Simulation summary

Within constrained RPA (on PBEsol's bands without spin), monoclinic CuF₂ (P2₁/c, no. 14) is found to have a cRPA Hubbard U for the frontier d bands of 1.6 eV, a U_cRPA/W for the frontier d states of 1.12 and an interionic electron-transfer cost normalised to the hopping-induced spread of the orbitals of 1.31. RaVHO₂ (Cmcm, no. 63) (bands: r2scan) was studied in constrained RPA (on r2SCAN's bands without spin), where its cRPA Hubbard U for the frontier d bands equals 3.1 eV, its cRPA Hund's coupling J for the frontier d bands equals 0.35 eV, its U_cRPA/W for the frontier d states equals 0.92 and its interionic electron-transfer cost normalised to the hopping-induced spread of the orbitals equals 1.69.